alpha-Al2O3, ruthenium in an interstitial position (Ru_i), charge +3, spin 1/2, about C1 symmetry, nucleus: Al with 6 O at 1.80 to 2.12 Å, 3.49 Å from the atom with the most spin | DD-PBE0 on HSE06 geometries | ²⁷Al C_Q: 3.09 MHz | net spin within the atom's Voronoi cell: 0.003 electrons